DFT results

AlAsO5Pb [C2/c]
functional: DFT-r2SCAN
V/N: 12.4 Å³/atom

SrIn6Sn2 [P-3m1]
functional: DFT-r2SCAN
per-atom electron population of the occupied In(5s) states: 1.3
barycentre of the filled part of the In 5s band referenced to the Fermi energy: -4.74 eV
per-atom electron population of the occupied In(5p) states: 1.8
barycentre of the filled part of the In 5p band referenced to the Fermi energy: -3.48 eV
per-atom electron population of the occupied Sn(5s) states: 1.5
barycentre of the filled part of the Sn 5s band referenced to the Fermi energy: -6.97 eV

ordered Mg0.25Cd0.75O [P-43m]
functional: DFT-r2SCAN
rigidity modulus: 22.3 GPa
Young's modulus: 62.7 GPa
Poisson coefficient: 0.41
density ρ: 5.87 g/cm^3
bulk modulus −V(∂P/∂V): 111 GPa
universal elastic anisotropy index: 2.4

HgPoCl [C2/m]
functional: r2SCAN+rVV10
energy separation between the two highest valence bands: 0.93 eV